DFT results

additional H atom in a-Cu60Zr40, most stable site in one supercell, with Zr atoms at 2.07, 2.12, 2.12 and 2.14 Å by r2SCAN (remark: a learned potential made the glass) -> wavenumber of the lowest of three localised hydrogen modes in a rigid host 922 cm-1, H vibrational frequency (host atoms fixed, middle of three modes) 1092 cm-1, highest of the three local vibrational mode (LVM) frequencies of H in the frozen host 1135 cm-1